* Pb2Si3C3 in Pm: PET-OMat-S (machine-learned potential) formation energy 0.4 eV per atom